crystal; system; method; aluminum–nitrogen bond length in the adsorbate [angstrom]; longest carbon-nitrogen bond length in the adsorbate [angstrom]; aluminum–iodine bond length in the adsorbate [angstrom]
Al(iPr-amd)I adsorbed on Al/Cu-terminated η2-CuAl(001) (axes b < c < a); iPr-amd: N,N'-diisopropylacetamidinate; rev-vdW-DF2; 1.96; 1.58; 2.56